First-principles data

## HfNiSn half-Heusler
DFT-r2SCAN results
magnetization M: 0.00 μB/atom

## orthorhombic CaRuSi (Pnma, #62)
DFT-r2SCAN results
heat of formation: -0.57 eV/atom